Relaxed structures from a DFT study of interstitial H in amorphous SnO2

They can include metastable forms and reference structures, such as a clean host or a free molecule. Learned potentials proposed many of the starting structures, and made any amorphous part.

A periodic cell (HO104Sn52, charge +1), relaxed in r2SCAN:
157
Lattice="12.6305 0 0 0 12.6305 0 0 0 12.6305" pbc="T T T"
Sn 2.28 12.345 0.025
Sn 12.053 4.604 0.122
Sn 8.594 5.893 0.128
O 3.794 1.079 0.241
O 1.1 1.365 0.169
Sn 4.443 6.452 0.18
Sn 2.714 2.914 0.312
O 9.786 7.726 0.276
O 0.572 11.197 0.381
O 6.062 11.75 0.355
Sn 9.042 12.004 0.803
Sn 5.761 1.031 0.866
Sn 1.099 7.738 0.911
O 1.151 4.05 1.016
O 6.762 5.496 0.969
O 5.83 3.031 1.149
O 3.694 4.759 1.127
O 12.241 6.37 1.174
O 2.316 9.339 1.332
O 5.067 9.612 1.331
O 11.376 3.589 1.735
O 8.038 10.527 1.66
O 9.649 5.712 1.782
O 7.746 0.662 1.873
O 4.733 7.063 2.024
O 12.301 8.863 2.047
Sn 10.756 7.456 2.073
O 2.404 11.921 2.08
O 2.619 2.315 2.287
O 10.366 11.736 2.304
O 2.185 7.037 2.407
Sn 6.069 10.977 2.398
O 8.472 3.523 2.47
Sn 1.007 10.434 2.481
Sn 6.627 4.317 2.635
O 5.063 0.167 2.656
Sn 0.633 3.075 2.747
Sn 3.715 8.662 2.776
O 9.182 8.465 2.867
Sn 3.258 5.523 3.024
O 0.38 1.167 3.137
Sn 10.279 4.391 3.255
Sn 3.139 0.724 3.351
Sn 8.28 1.802 3.54
O 10.214 1.808 3.471
Sn 9.213 10.405 3.469
Sn 11.361 0.27 3.832
O 5.043 4.894 3.769
O 6.463 2.53 3.896
O 2.032 4.211 3.875
O 7.429 6.005 3.894
O 10.596 6.497 3.94
O 2.121 9.373 3.912
O 4.981 9.946 3.859
O 7.354 10.99 4.036
O 12.547 11.189 4.009
O 12.126 4.032 4.14
O 3.938 7.277 4.441
Sn 8.863 7.361 4.654
O 3.995 1.907 4.793
Sn 5.748 6.559 4.842
O 9.345 4.098 4.948
O 1.365 6.558 4.859
O 9.885 11.769 4.866
O 2.403 12.277 4.904
O 6.922 8.191 5.245
O 9.387 9.297 5.197
O 7.97 1.179 5.486
Sn 0.834 4.805 5.516
Sn 1.701 8.319 5.613
Sn 6.331 10.129 5.551
O 5.463 12.093 5.57
O 12.009 0.614 5.741
Sn 5.903 1.471 5.672
Sn 0.584 11.668 6.005
O 1.221 2.755 6.063
Sn 3.647 11.552 6.341
O 12.563 8.223 6.438
O 1.921 10.253 6.417
Sn 3.221 2.754 6.538
O 8.986 6.432 6.46
O 2.737 4.771 6.578
O 5.29 3.115 6.69
Sn 10.055 4.546 6.736
O 5.531 5.87 6.689
Sn 9.685 10.713 6.659
O 4.762 9.826 6.765
O 12.044 4.736 6.902
O 10.519 2.513 7.018
O 11.682 10.751 6.976
O 3.795 0.828 7.137
O 7.632 10.573 7.15
Sn 12.471 1.91 7.267
O 2.846 7.9 7.25
Sn 8.75 1.633 7.367
O 8.206 3.644 7.367
O 1.112 0.276 7.628
O 6.803 1.175 7.735
Sn 3.708 6.153 7.701
O 9.982 8.86 7.705
O 9.631 12.454 7.874
Sn 6.396 4.32 7.968
Sn 11.962 9.014 8.094
Sn 8.864 7.229 8.314
O 3.281 11.224 8.337
O 2.586 2.562 8.541
O 10.07 5.531 8.625
Sn 3.85 9.307 8.598
O 4.535 4.651 8.78
Sn 2.788 0.461 8.918
O 7.299 5.895 8.926
O 4.753 7.497 8.88
O 7.397 8.422 9.026
O 12.273 2.236 9.178
O 12.559 7.343 9.151
Sn 7.29 10.415 9.251
O 2.384 5.846 9.377
O 9.231 1.799 9.597
O 12.302 10.202 9.605
Sn 6.242 1.204 9.693
O 6.51 3.217 9.722
O 5.348 10.165 9.811
O 9.299 10.429 9.81
Sn 2.957 3.97 9.889
O 7.518 12.302 9.888
O 4.418 0.718 10.001
O 2.496 8.997 10.009
Sn 9.68 12.415 9.968
Sn 11.208 6.16 10.115
O 9.973 7.74 10.08
Sn 6.221 7.115 10.181
Sn 1.502 7.348 10.466
O 1.709 0.127 10.598
O 11.547 12.486 10.816
Sn 0.237 1.549 10.927
O 1.588 3.205 11.123
O 0.196 5.65 11.138
H 2.918 10.21 11.218
O 5.441 5.551 11.282
Sn 9.477 2.647 11.373
O 7.341 9.924 11.431
O 4.088 3.394 11.46
O 7.785 7.179 11.465
Sn 9.066 8.927 11.487
Sn 12.124 10.499 11.503
O 6.546 1.649 11.705
O 10.296 5.169 11.68
O 5.092 8.06 11.661
O 11.408 2.797 11.753
Sn 6.095 3.668 11.769
O 0.296 8.519 11.808
O 3.435 10.841 11.792
O 9.266 0.664 11.958
O 8.128 3.934 11.98
Sn 5.362 10.061 11.985
O 2.492 6.889 12.206
O 10.207 10.478 12.317

A periodic cell (HO104Sn52, charge +1), relaxed in HSE06:
157
Lattice="12.6305 0 0 0 12.6305 0 0 0 12.6305" pbc="T T T"
Sn 2.269 12.345 0.02
O 1.094 1.357 0.146
Sn 12.035 4.618 0.13
Sn 8.601 5.89 0.131
Sn 4.405 6.448 0.145
O 3.78 1.08 0.238
Sn 2.7 2.908 0.3
O 9.75 7.743 0.298
O 0.585 11.184 0.363
O 6.041 11.743 0.36
Sn 9.041 11.999 0.825
Sn 5.749 1.023 0.851
Sn 1.097 7.746 0.918
O 1.128 4.024 0.999
O 6.804 5.476 0.979
O 5.849 3.02 1.134
O 3.676 4.755 1.103
O 12.234 6.39 1.165
O 5.071 9.604 1.325
O 2.32 9.333 1.358
O 11.37 3.614 1.745
O 8.024 10.543 1.677
O 9.66 5.721 1.78
O 7.747 0.669 1.865
O 4.711 7.057 1.971
Sn 10.752 7.469 2.07
O 12.312 8.866 2.053
O 2.379 11.935 2.076
O 2.602 2.302 2.28
O 10.347 11.726 2.322
O 2.182 7.021 2.4
Sn 6.055 10.97 2.393
O 8.482 3.534 2.508
Sn 1.026 10.425 2.502
O 5.05 0.158 2.635
Sn 6.641 4.308 2.619
Sn 0.631 3.088 2.743
Sn 3.72 8.643 2.775
O 9.211 8.49 2.89
Sn 3.279 5.521 2.996
O 0.347 1.194 3.133
Sn 3.144 0.726 3.346
Sn 10.289 4.423 3.265
Sn 8.277 1.8 3.531
O 10.197 1.778 3.478
Sn 9.193 10.413 3.488
O 5.07 4.902 3.728
Sn 11.361 0.267 3.836
O 4.98 9.936 3.844
O 6.463 2.516 3.883
O 2.04 4.234 3.855
O 7.443 6.017 3.912
O 10.584 6.518 3.93
O 2.125 9.344 3.919
O 7.334 10.985 4.037
O 12.565 11.204 4.008
O 12.146 4.063 4.123
O 3.968 7.245 4.394
Sn 8.861 7.37 4.663
O 3.994 1.901 4.801
Sn 5.761 6.545 4.843
O 1.373 6.566 4.906
O 9.892 11.752 4.876
O 2.417 12.278 4.892
O 9.389 4.115 4.962
O 6.904 8.192 5.244
O 9.348 9.303 5.214
O 7.967 1.208 5.486
Sn 0.849 4.806 5.513
Sn 1.696 8.327 5.633
Sn 6.325 10.126 5.552
O 5.462 12.104 5.577
O 12.018 0.613 5.737
Sn 5.905 1.476 5.66
Sn 0.579 11.667 6.012
O 1.226 2.765 6.079
Sn 3.645 11.563 6.338
O 1.926 10.269 6.395
Sn 3.226 2.749 6.545
O 9.007 6.452 6.468
O 12.582 8.255 6.477
O 2.745 4.76 6.592
O 5.294 3.098 6.697
Sn 10.068 4.553 6.749
O 5.521 5.848 6.676
Sn 9.678 10.71 6.666
O 4.76 9.848 6.761
O 12.046 4.739 6.878
O 10.524 2.515 7.043
O 11.673 10.757 6.983
O 3.775 0.824 7.134
O 2.886 7.899 7.227
O 7.625 10.56 7.158
Sn 12.476 1.906 7.26
Sn 8.753 1.639 7.362
O 8.215 3.65 7.377
O 1.116 0.277 7.614
O 6.819 1.192 7.739
Sn 3.715 6.148 7.705
O 9.982 8.869 7.721
O 9.611 12.452 7.873
Sn 6.399 4.312 7.971
Sn 11.949 9.029 8.115
Sn 8.868 7.233 8.319
O 3.277 11.218 8.327
O 2.612 2.558 8.543
O 10.085 5.556 8.629
Sn 3.86 9.304 8.592
O 4.542 4.654 8.782
Sn 2.789 0.454 8.913
O 7.291 5.9 8.909
O 4.768 7.496 8.871
O 7.409 8.417 9.041
O 12.304 2.221 9.167
O 12.546 7.359 9.174
Sn 7.287 10.407 9.255
O 2.399 5.844 9.393
O 9.233 1.778 9.616
O 12.293 10.192 9.63
Sn 6.246 1.2 9.683
O 6.502 3.209 9.72
O 5.352 10.154 9.809
O 9.281 10.434 9.825
Sn 2.965 3.963 9.885
O 7.509 12.294 9.875
O 4.43 0.71 9.966
O 2.503 8.975 9.986
Sn 9.671 12.406 9.961
Sn 11.2 6.177 10.132
O 9.965 7.748 10.091
Sn 6.227 7.107 10.18
Sn 1.493 7.35 10.465
O 1.713 0.144 10.588
O 11.53 12.49 10.812
Sn 0.233 1.552 10.92
O 1.602 3.195 11.113
O 0.18 5.65 11.14
H 2.922 10.22 11.218
O 5.463 5.548 11.303
Sn 9.467 2.599 11.393
O 7.329 9.907 11.434
O 4.088 3.404 11.461
O 7.789 7.162 11.46
Sn 9.051 8.921 11.493
Sn 12.109 10.501 11.514
O 5.092 8.05 11.647
O 6.531 1.641 11.696
O 11.39 2.81 11.742
O 10.3 5.21 11.7
Sn 6.101 3.657 11.763
O 0.309 8.526 11.817
O 3.435 10.837 11.799
O 9.257 0.636 11.972
O 8.144 3.913 11.964
Sn 5.359 10.047 11.986
O 2.478 6.904 12.2
O 10.2 10.471 12.315

A periodic cell (HO104Sn52, charge +1), relaxed in r2SCAN:
157
Lattice="12.6305 0 0 0 12.6305 0 0 0 12.6305" pbc="T T T"
Sn 12.064 4.594 0.108
Sn 8.595 5.902 0.142
Sn 4.455 6.477 0.136
O 1.175 1.314 0.169
O 3.842 1.11 0.305
Sn 2.718 2.87 0.302
O 9.771 7.731 0.281
O 0.58 11.205 0.399
O 6.152 11.761 0.414
Sn 9.027 11.985 0.812
Sn 5.802 1.04 0.895
Sn 1.1 7.726 0.895
O 1.161 4.033 1.005
O 3.709 4.752 1.05
O 6.766 5.525 0.99
O 5.863 3.047 1.167
O 12.234 6.362 1.158
O 2.318 9.319 1.31
O 5.083 9.601 1.349
O 11.384 3.594 1.731
O 8.059 10.499 1.69
O 9.636 5.727 1.819
O 7.778 0.673 1.902
O 4.677 7.045 2.021
O 12.302 8.857 2.033
Sn 10.756 7.46 2.064
O 2.438 11.912 2.081
O 2.623 2.351 2.323
O 10.366 11.73 2.313
O 2.126 7.006 2.435
Sn 0.999 10.462 2.417
Sn 6.081 10.97 2.413
O 8.49 3.525 2.474
O 5.091 0.174 2.69
Sn 0.629 3.053 2.725
Sn 6.65 4.336 2.654
Sn 3.716 8.691 2.742
Sn 3.275 5.488 2.898
O 9.179 8.443 2.882
O 0.372 1.147 3.109
Sn 3.161 0.723 3.337
Sn 10.289 4.377 3.255
O 10.231 1.816 3.505
Sn 9.217 10.39 3.485
Sn 8.296 1.81 3.555
Sn 11.362 0.255 3.826
O 5.02 4.917 3.751
O 6.486 2.561 3.919
O 2.001 4.299 3.859
O 7.386 6.001 3.92
O 2.116 9.382 3.866
O 4.978 9.935 3.876
O 10.644 6.521 3.964
O 12.565 11.175 3.986
O 12.122 3.961 4.15
O 7.359 10.984 4.051
O 3.812 7.28 4.465
Sn 8.845 7.34 4.653
O 4.006 1.921 4.793
O 0.9 6.63 4.832
O 9.348 4.131 4.947
Sn 5.679 6.573 4.853
O 9.906 11.742 4.88
O 2.427 12.3 4.907
H 12.606 6.932 4.953
O 6.887 8.179 5.233
O 9.363 9.277 5.214
O 7.992 1.184 5.496
Sn 0.828 4.695 5.523
Sn 1.866 8.352 5.567
Sn 6.348 10.127 5.571
O 5.495 12.105 5.581
O 12.035 0.578 5.728
Sn 5.923 1.483 5.683
Sn 0.624 11.629 5.961
O 1.211 2.721 6.095
Sn 3.685 11.579 6.346
O 0.092 8.323 6.422
O 2.015 10.263 6.392
Sn 3.237 2.754 6.54
O 2.714 4.802 6.513
O 8.982 6.437 6.463
O 5.303 3.134 6.684
Sn 10.058 4.556 6.743
O 5.516 5.868 6.694
Sn 9.719 10.687 6.679
O 4.78 9.831 6.778
O 12.021 4.907 6.851
O 10.559 2.523 7.013
O 11.725 10.744 6.967
O 3.825 0.85 7.145
O 2.94 7.84 7.145
O 7.659 10.568 7.157
Sn 12.475 1.802 7.294
Sn 8.781 1.63 7.38
O 8.227 3.639 7.369
O 1.145 0.222 7.609
O 6.824 1.197 7.739
Sn 3.714 6.121 7.731
O 10.055 8.835 7.697
O 9.672 12.45 7.883
Sn 6.418 4.319 7.977
Sn 12.044 9.017 8.099
Sn 8.877 7.244 8.313
O 3.331 11.251 8.335
O 2.553 2.563 8.515
O 10.048 5.518 8.637
Sn 3.837 9.32 8.613
O 4.529 4.599 8.764
Sn 2.803 0.455 8.925
O 7.291 5.908 8.918
O 4.709 7.484 8.923
O 7.392 8.425 9
O 12.514 7.308 9.13
O 12.274 2.183 9.188
Sn 7.27 10.418 9.257
O 2.366 5.791 9.357
O 9.246 1.783 9.607
O 12.139 10.23 9.621
Sn 6.261 1.218 9.7
O 6.545 3.229 9.733
O 2.243 8.925 9.668
O 5.34 10.143 9.781
O 9.269 10.417 9.813
Sn 2.956 3.93 9.891
O 7.519 12.307 9.882
O 4.414 0.825 9.999
Sn 9.697 12.391 9.982
Sn 11.175 6.163 10.128
O 9.936 7.734 10.096
Sn 6.226 7.142 10.178
Sn 1.478 7.306 10.434
O 1.708 0.131 10.572
O 11.547 12.483 10.866
Sn 0.245 1.517 10.953
O 1.581 3.188 11.127
O 0.186 5.637 11.118
O 5.459 5.552 11.269
Sn 9.466 2.624 11.392
O 7.29 9.921 11.427
O 4.095 3.386 11.455
O 7.77 7.185 11.481
Sn 9.033 8.942 11.496
Sn 12.144 10.481 11.528
O 6.569 1.658 11.717
O 10.297 5.176 11.704
O 5.082 8.08 11.654
O 11.408 2.788 11.758
Sn 6.1 3.67 11.778
O 0.287 8.498 11.793
O 3.509 10.927 11.765
O 9.256 0.647 11.969
O 8.137 3.936 12.001
Sn 5.279 10.12 11.984
O 2.494 6.893 12.178
O 10.196 10.478 12.32
Sn 2.389 12.281 12.609

A periodic cell (HO104Sn52, charge +1), relaxed in HSE06:
157
Lattice="12.6305 0 0 0 12.6305 0 0 0 12.6305" pbc="T T T"
O 1.174 1.306 0.146
Sn 12.046 4.608 0.114
Sn 8.601 5.901 0.143
Sn 4.407 6.47 0.1
O 3.831 1.118 0.303
Sn 2.709 2.869 0.293
O 9.739 7.747 0.298
O 0.591 11.188 0.393
O 6.135 11.757 0.425
Sn 9.03 11.983 0.835
Sn 5.791 1.033 0.881
Sn 1.1 7.736 0.901
O 1.137 4.004 0.986
O 3.685 4.75 1.038
O 6.81 5.501 0.996
O 12.229 6.382 1.144
O 5.883 3.036 1.152
O 2.325 9.314 1.341
O 5.09 9.594 1.349
O 11.378 3.62 1.74
O 8.049 10.518 1.707
O 9.649 5.736 1.813
O 7.781 0.68 1.898
O 4.661 7.041 1.959
O 12.313 8.859 2.037
Sn 10.755 7.471 2.058
O 2.416 11.927 2.081
O 2.602 2.335 2.318
O 10.351 11.721 2.331
O 2.127 6.99 2.421
Sn 1.017 10.455 2.432
Sn 6.068 10.968 2.409
O 8.504 3.535 2.51
Sn 6.668 4.327 2.636
O 5.077 0.168 2.672
Sn 0.626 3.061 2.717
Sn 3.728 8.668 2.746
Sn 3.299 5.499 2.891
O 9.211 8.467 2.902
O 0.338 1.17 3.102
Sn 3.165 0.724 3.335
Sn 10.299 4.411 3.263
Sn 8.296 1.809 3.549
O 10.217 1.789 3.512
Sn 9.198 10.398 3.5
O 5.056 4.921 3.708
Sn 11.361 0.251 3.828
O 2.014 4.318 3.843
O 6.49 2.547 3.907
O 7.411 6.012 3.929
O 2.122 9.344 3.878
O 4.977 9.93 3.864
O 10.636 6.537 3.951
O 12.584 11.19 3.986
O 12.144 3.988 4.13
O 7.34 10.977 4.053
O 3.869 7.239 4.403
Sn 8.851 7.351 4.659
O 4.006 1.913 4.803
O 0.91 6.637 4.883
Sn 5.706 6.554 4.85
O 9.911 11.728 4.886
O 2.436 12.301 4.898
O 9.392 4.145 4.96
H 12.615 6.924 4.994
O 6.876 8.18 5.236
O 9.334 9.284 5.226
O 7.99 1.211 5.498
Sn 0.846 4.687 5.515
Sn 1.83 8.378 5.596
Sn 6.34 10.122 5.57
O 5.492 12.116 5.59
O 12.036 0.585 5.726
Sn 5.927 1.488 5.668
Sn 0.613 11.641 5.972
O 1.22 2.724 6.108
Sn 3.681 11.59 6.342
O 2.002 10.285 6.378
Sn 3.244 2.747 6.547
O 2.719 4.787 6.523
O 9.006 6.457 6.469
O 0.083 8.333 6.466
O 5.306 3.113 6.694
O 5.509 5.841 6.677
Sn 9.706 10.689 6.681
Sn 10.07 4.558 6.755
O 12.03 4.878 6.83
O 4.772 9.854 6.771
O 10.557 2.521 7.042
O 11.711 10.748 6.971
O 3.8 0.843 7.143
O 2.981 7.833 7.093
O 7.648 10.556 7.164
Sn 12.478 1.811 7.288
Sn 8.78 1.634 7.38
O 8.233 3.645 7.378
O 1.14 0.231 7.599
O 6.837 1.211 7.745
Sn 3.719 6.12 7.726
O 10.041 8.851 7.713
O 9.647 12.446 7.885
Sn 6.418 4.312 7.979
Sn 12.016 9.033 8.122
Sn 8.875 7.247 8.317
O 3.319 11.243 8.323
O 2.58 2.562 8.518
O 10.062 5.542 8.635
Sn 3.853 9.32 8.606
O 4.535 4.608 8.762
Sn 2.802 0.448 8.922
O 7.281 5.914 8.902
O 4.728 7.486 8.898
O 7.401 8.421 9.018
O 12.302 2.173 9.18
O 12.494 7.327 9.152
Sn 7.267 10.412 9.262
O 2.381 5.792 9.367
O 9.248 1.765 9.626
O 2.263 8.884 9.633
O 12.151 10.219 9.647
Sn 6.263 1.214 9.693
O 6.533 3.222 9.73
O 5.342 10.138 9.776
O 9.253 10.423 9.834
Sn 2.965 3.927 9.887
O 7.51 12.3 9.871
O 4.425 0.811 9.965
Sn 9.687 12.385 9.979
Sn 11.162 6.178 10.141
O 9.925 7.74 10.104
Sn 6.228 7.135 10.177
Sn 1.464 7.307 10.429
O 1.711 0.144 10.563
Sn 0.245 1.521 10.946
O 11.533 12.487 10.861
O 1.597 3.179 11.117
O 0.168 5.638 11.116
O 5.476 5.551 11.288
Sn 9.462 2.583 11.41
O 7.276 9.906 11.43
O 4.097 3.399 11.454
O 7.771 7.172 11.476
Sn 9.017 8.938 11.501
Sn 12.128 10.484 11.544
O 5.072 8.071 11.636
O 6.553 1.651 11.707
O 10.299 5.211 11.72
O 11.394 2.798 11.751
Sn 6.107 3.662 11.773
O 0.303 8.509 11.8
O 3.521 10.937 11.792
O 9.248 0.624 11.983
O 8.153 3.916 11.981
Sn 5.274 10.106 11.991
O 2.474 6.905 12.166
O 10.188 10.471 12.322
Sn 2.382 12.283 12.609

A periodic cell (HO104Sn52, charge -1), relaxed in r2SCAN:
157
Lattice="12.6305 0 0 0 12.6305 0 0 0 12.6305" pbc="T T T"
Sn 12.061 4.553 0.095
Sn 8.567 5.888 0.095
O 1.179 1.331 0.159
Sn 4.398 6.488 0.162
O 3.853 1.12 0.286
Sn 2.73 2.893 0.313
O 9.72 7.721 0.289
O 0.565 11.213 0.404
O 6.167 11.771 0.402
H 9.268 2.608 0.699
Sn 8.976 11.881 0.814
Sn 5.812 1.049 0.873
Sn 1.077 7.736 0.883
O 1.161 4.028 1.009
O 6.759 5.493 0.984
O 3.699 4.769 1.121
O 5.883 3.044 1.152
O 12.239 6.347 1.153
O 2.301 9.33 1.298
O 5.036 9.659 1.352
O 8.014 10.425 1.718
O 11.403 3.594 1.759
O 9.612 5.695 1.786
O 7.759 0.62 1.932
O 4.738 7.087 2.001
Sn 10.741 7.425 2.043
O 12.286 8.848 2.031
O 2.425 11.915 2.083
O 2.616 2.317 2.309
O 10.329 11.695 2.321
O 2.19 7.034 2.36
Sn 0.999 10.449 2.427
Sn 6.072 10.989 2.422
O 8.468 3.525 2.532
Sn 6.629 4.326 2.644
O 5.079 0.178 2.674
Sn 0.634 3.065 2.747
Sn 3.713 8.686 2.742
O 9.204 8.44 2.901
Sn 3.254 5.531 3.01
O 0.353 1.153 3.109
Sn 3.161 0.716 3.337
Sn 10.287 4.392 3.264
O 10.212 1.799 3.497
Sn 9.21 10.377 3.51
Sn 8.28 1.784 3.571
Sn 11.349 0.249 3.82
O 5.038 4.904 3.767
O 6.464 2.525 3.919
O 2.026 4.223 3.863
O 7.421 6.003 3.913
O 10.609 6.476 3.935
O 2.114 9.378 3.872
O 4.985 9.946 3.881
O 12.55 11.178 3.988
O 7.362 11.006 4.067
O 12.126 3.999 4.162
O 3.921 7.273 4.401
Sn 8.873 7.338 4.663
O 3.998 1.906 4.795
O 1.318 6.562 4.807
Sn 5.733 6.574 4.839
O 9.895 11.746 4.894
O 2.41 12.29 4.902
O 9.362 4.113 4.968
O 6.918 8.195 5.241
O 9.386 9.274 5.23
O 7.989 1.193 5.524
Sn 0.829 4.81 5.509
Sn 1.712 8.312 5.568
Sn 6.333 10.133 5.567
O 5.47 12.105 5.572
O 12.012 0.602 5.724
Sn 5.913 1.478 5.697
Sn 0.596 11.655 5.979
O 1.219 2.756 6.057
Sn 3.653 11.565 6.339
O 1.938 10.243 6.383
Sn 3.223 2.758 6.527
O 2.739 4.777 6.538
O 8.98 6.434 6.471
O 12.605 8.207 6.46
O 5.29 3.139 6.676
O 5.525 5.886 6.683
Sn 9.695 10.698 6.695
Sn 10.06 4.542 6.76
O 4.77 9.852 6.785
O 12.045 4.769 6.9
O 10.522 2.509 7.048
O 11.703 10.732 6.961
O 3.819 0.839 7.141
O 2.927 7.886 7.119
O 7.639 10.577 7.152
Sn 12.48 1.882 7.255
Sn 8.754 1.64 7.437
O 8.206 3.648 7.386
O 1.137 0.262 7.586
O 6.797 1.196 7.74
Sn 3.692 6.154 7.689
O 10.003 8.85 7.725
O 9.65 12.457 7.907
Sn 6.391 4.335 7.97
Sn 11.998 9.004 8.11
Sn 8.847 7.233 8.326
O 3.263 11.242 8.32
O 2.599 2.568 8.523
O 10.038 5.517 8.629
Sn 3.793 9.316 8.6
O 4.52 4.665 8.759
Sn 2.791 0.467 8.922
O 7.259 5.923 8.925
O 4.689 7.501 8.903
O 7.36 8.429 8.995
O 12.467 7.302 9.149
O 12.337 2.216 9.152
O 2.342 5.806 9.329
Sn 7.239 10.414 9.258
O 12.112 10.228 9.619
Sn 6.242 1.22 9.711
O 9.213 1.791 9.742
O 6.412 3.216 9.685
O 2.21 8.919 9.674
O 5.304 10.141 9.771
O 9.239 10.412 9.826
O 7.472 12.298 9.834
Sn 2.973 3.96 9.887
O 4.412 0.755 10.011
Sn 9.672 12.393 10.005
Sn 11.153 6.126 10.142
O 9.898 7.698 10.103
Sn 6.179 7.16 10.189
Sn 1.445 7.292 10.426
O 1.691 0.149 10.562
Sn 0.231 1.552 10.939
O 11.549 12.489 10.868
O 1.617 3.202 11.125
O 0.192 5.628 11.109
O 5.374 5.598 11.266
O 7.268 9.941 11.431
O 4.11 3.402 11.465
O 7.71 7.234 11.499
Sn 9.009 8.931 11.486
Sn 12.127 10.491 11.529
Sn 9.373 2.543 11.639
O 8.056 4.187 11.626
O 6.624 1.704 11.713
O 11.441 2.826 11.679
O 5.026 8.108 11.658
Sn 6.108 3.732 11.751
O 10.329 5.225 11.758
O 0.265 8.505 11.785
O 3.487 10.949 11.764
O 9.156 0.396 11.912
Sn 5.253 10.132 11.98
O 2.46 6.888 12.166
O 10.214 10.393 12.344
Sn 2.37 12.303 12.609

A periodic cell (HO104Sn52, charge -1), relaxed in HSE06:
157
Lattice="12.6305 0 0 0 12.6305 0 0 0 12.6305" pbc="T T T"
O 1.182 1.32 0.136
Sn 12.047 4.563 0.099
Sn 8.564 5.882 0.099
Sn 4.37 6.48 0.13
O 3.842 1.126 0.287
Sn 2.716 2.885 0.302
O 9.691 7.728 0.301
O 0.579 11.194 0.393
O 6.146 11.765 0.415
H 9.297 2.578 0.703
Sn 8.976 11.884 0.834
Sn 5.799 1.043 0.862
Sn 1.077 7.739 0.891
O 1.141 4.002 0.993
O 6.79 5.504 1.012
O 5.906 3.039 1.135
O 3.681 4.764 1.097
O 12.228 6.364 1.137
O 2.306 9.32 1.324
O 5.046 9.642 1.352
O 8.004 10.445 1.734
O 11.399 3.62 1.769
O 9.625 5.7 1.777
O 7.754 0.629 1.925
O 4.698 7.079 1.954
Sn 10.735 7.435 2.034
O 12.294 8.847 2.031
O 2.401 11.926 2.081
O 2.597 2.305 2.304
O 10.31 11.692 2.338
O 2.169 7.015 2.366
Sn 1.012 10.44 2.439
Sn 6.057 10.984 2.417
O 8.475 3.539 2.569
Sn 6.641 4.322 2.628
O 5.063 0.171 2.658
Sn 0.633 3.079 2.744
Sn 3.714 8.671 2.746
O 9.232 8.465 2.919
Sn 3.274 5.531 2.978
O 0.318 1.181 3.103
Sn 3.161 0.718 3.333
Sn 10.296 4.424 3.271
O 10.193 1.774 3.507
Sn 9.191 10.387 3.525
Sn 8.272 1.785 3.557
O 5.062 4.915 3.728
Sn 11.348 0.249 3.822
O 2.034 4.248 3.844
O 6.461 2.513 3.905
O 7.434 6.018 3.933
O 10.594 6.496 3.919
O 2.112 9.351 3.879
O 4.98 9.944 3.868
O 12.564 11.194 3.981
O 12.146 4.029 4.146
O 7.342 11.001 4.068
O 3.951 7.252 4.362
Sn 8.871 7.349 4.668
O 3.995 1.901 4.801
Sn 5.744 6.564 4.841
O 1.322 6.57 4.864
O 9.9 11.732 4.902
O 2.419 12.291 4.891
O 9.404 4.133 4.98
O 6.897 8.199 5.243
O 9.349 9.283 5.243
O 7.981 1.218 5.516
Sn 0.843 4.808 5.506
Sn 1.708 8.321 5.59
Sn 6.325 10.133 5.567
O 5.468 12.116 5.582
O 12.017 0.601 5.719
Sn 5.912 1.483 5.68
Sn 0.587 11.653 5.982
O 1.222 2.763 6.069
Sn 3.647 11.575 6.335
O 1.94 10.26 6.362
Sn 3.225 2.751 6.534
O 9.004 6.457 6.477
O 12.62 8.248 6.495
O 2.742 4.763 6.557
O 5.292 3.12 6.684
O 5.513 5.861 6.668
Sn 9.685 10.701 6.701
Sn 10.073 4.548 6.772
O 4.765 9.873 6.775
O 12.047 4.763 6.879
O 11.689 10.743 6.972
O 3.794 0.834 7.136
O 10.525 2.509 7.07
O 2.962 7.884 7.1
Sn 12.484 1.878 7.248
O 7.632 10.567 7.159
Sn 8.754 1.643 7.418
O 8.214 3.652 7.391
O 1.136 0.261 7.571
O 6.813 1.212 7.741
Sn 3.697 6.149 7.694
O 9.998 8.865 7.739
O 9.624 12.46 7.913
Sn 6.392 4.326 7.97
Sn 11.979 9.02 8.13
Sn 8.85 7.237 8.328
O 3.26 11.233 8.309
O 2.617 2.564 8.523
O 10.052 5.54 8.629
Sn 3.81 9.313 8.592
O 4.527 4.666 8.761
Sn 2.788 0.457 8.914
O 7.254 5.927 8.904
O 4.713 7.499 8.886
O 7.376 8.425 9.014
O 12.362 2.195 9.141
O 12.458 7.321 9.169
O 2.36 5.805 9.348
Sn 7.241 10.408 9.264
O 12.141 10.213 9.643
Sn 6.244 1.214 9.698
O 6.416 3.208 9.68
O 2.247 8.884 9.665
O 9.22 1.783 9.772
O 5.31 10.132 9.767
O 9.228 10.423 9.845
O 7.462 12.292 9.824
Sn 2.976 3.952 9.879
O 4.419 0.754 9.97
Sn 9.657 12.397 10.013
O 9.896 7.708 10.107
Sn 11.147 6.143 10.152
Sn 6.187 7.15 10.185
Sn 1.438 7.295 10.429
O 1.696 0.159 10.552
Sn 0.232 1.55 10.931
O 11.536 12.488 10.865
O 1.627 3.192 11.114
O 0.175 5.634 11.11
O 5.403 5.591 11.285
O 7.258 9.923 11.435
O 4.105 3.414 11.461
O 7.721 7.214 11.484
Sn 8.998 8.926 11.49
Sn 12.114 10.49 11.541
Sn 9.39 2.531 11.65
O 5.03 8.095 11.645
O 6.59 1.687 11.7
O 11.448 2.835 11.674
Sn 6.108 3.71 11.735
O 8.056 4.157 11.662
O 10.322 5.236 11.756
O 0.284 8.511 11.796
O 3.505 10.96 11.79
O 9.147 0.375 11.926
Sn 5.252 10.115 11.988
O 2.449 6.898 12.163
O 10.21 10.381 12.344
Sn 2.364 12.3 12.609
